Formula, System, Functional, Remark, "Adsorption energy, defined as E(adsorbate/surface) − E(surface) − E(free adsorbate) [eV]"
"BH3 on (1×1)-H/Ru(0001), H at fcc sites", "not dissociated, surface concentration 0.99E14 cm-2", vdW-DF2, "not checked against measurements; counts from the monomer, though the vapour can be largely dimers; a bond of the surface opens", -0.61